Compound; Space group; Case; Method; Remark; Magnetic moment [μB per atom]; lab value
Mn3Ga; #25; 4 GPa; PBEsol; doubtful; 0.28; Mn3Ga (D0_22, I4/mmm) at ambient pressure: saturation moment per atom 0.1 μB
Ca4Ir2Co2AlGa; #5; -; HSE06; -; 0.33; -
Ag2MnSnS4; #82; -; PBEsol; -; 0.00; -
GdCo2Ge2; #139; -; PBEsol+U+SOC; -; 0.00; -